Q: What does hybrid DFT (HSE06) give for rhombohedral Eu$_{3}$Cu$_{2}$Se$_{4}$ [R$\bar{3}$m]?
A: The calculated smallest direct band-gap energy E$_{g}$,dir is 1.45 eV and the ρ$_{calc}$ is 6.65 g/cm^3.

Q: What does DFT (r2SCAN) give for orthorhombic Ni$_{6}$Pd$_{8}$In [Fmmm] (remark: the magnetic order is undecided)?
A: The site magnetic moment (max.) is 0.88 Bohr magnetons, the magnetization is 0.34 T, the magnitude of the spin polarization at the Fermi level is 43 % and the E(lowest non-FM order) − E(FM) is 3 meV per magnetic atom.

Q: What does an optimally tuned hybrid (PBE-based, with a spin-orbit correction) give for tetragonal Ca$_{2}$CdO$_{3}$ [I4/mmm]?
A: The calculated E$_{g}$^dir − E$_{g}$ (optimally tuned hybrid) is 0.59 eV.

Q: What does r2SCAN+rVV10 give for monoclinic Bi$_{2}$SbSe$_{5}$ [C2/m]?
A: The calculated energy band gap is 0.75 eV.